DFT results

amorphous oxide with a metal composition of In:Ga:Zn = 3:1:2, O atom (neighbours Zn at 2.06 Å (which has 4 O), In at 2.09 Å (6 O), In at 2.12 Å (5 O); 2.38 Å from the defect) at interstitial H (charge 0; as H on metal; nearest metals Zn at 1.7 Å, Zn at 1.9 Å, Zn at 2.7 Å, In at 3.0 Å and Zn at 3.1 Å) by HSE06 on r2SCAN geometries (remark: a learned potential made the glass; the structure isn't a minimum in HSE06; this form is never the stable one in HSE06) → isotropic ¹⁷O hyperfine constant a_iso -51.0 MHz, ¹⁷O hyperfine tensor eigenvalue closest to zero -29.0 MHz, principal value of A(¹⁷O) with the second-largest magnitude -30.0 MHz, ¹⁷O hyperfine coupling A_zz (largest-magnitude principal value) -95.0 MHz